crystal	symmetry	method	calculated bandgap [eV]	observed
HgIn2GeN4	I-42m	DFT-HSE06	0.7	-
Mg3Sc10N12	R3	DFT-HSE06	1.7	-
Li3In17N18	Pm	DFT-r2SCAN	0.2	-
alpha-PdBi2	C2/m	DFT-r2SCAN	0.0	band gap = 0 eV (α, a metal, no gap)
Cs10Ge4Te3	P-42m	DFT-HSE06	1.6	-
Tl2CaTe2	R-3m	r2SCAN+rVV10	0.9	-
Ag2HgGeS4	Pc	DFT-HSE06	1.6	-
FeSn(BO3)2	R-3	DFT-HSE06	2.9	-
Ca15Sc(BO3)(SeO3)15	P1	r2SCANh	5.0	-
Pb3MgSe4	R-3m	DFT-HSE06	0.7	-
Sr3MoO6	R-3	DFT-HSE06	3.9	-
Sb4B3N3	P321	DFT-HSE06	0.7	-
GdCd7Zn8AsTe7Se8	Cm	DFT-HSE06	1.7	-
K23In(CN2)12	P1	B3LYP	4.3	-
BiGeTe3	P-31m	DFT-HSE06	0.8	-
Pa3BrO8	C2/m	r2SCAN+rVV10	0.8	-
NaPtGa2	Cmcm	DFT-HSE06	0.0	-
CaBe4SnO7	P63mc	DFT-HSE06	6.5	-
Ge3As2Te6	R-3m	vdW-DF3-opt2	0.2	-
Rb2Zn2HfS5	Cmcm	DD-r2SCANH with spin-orbit coupling	2.5	-
Ru2O3	R-3c	DFT-HSE06	0.8	-
FeCo2P3	Pnma	DFT-r2SCAN	0.0	-
CsTaTeO6	Imma	DFT-HSE06	4.1	-
In12Ga4BiP15	P-4m2	G0W0 with spin-orbit coupling	1.1	-
Cs2BeI4	P21/m	r2SCAN+rVV10	4.5	-
KCuZnTiSe3S	P1	DFT-HSE06	2.7	-
KPaP2	R-3m	HSEsol	2.0	-
ZnBeTe2	Pna21	DFT-HSE06	2.7	-
InClF2	Imma	DFT-HSE06	3.2	-
InGa2Se3	P-31m	DFT-HSE06	1.1	-
Zn5SbO7F	Imm2	DFT-HSE06	3.1	-
K6MgI8	Fm-3m	DFT-HSE06	4.6	-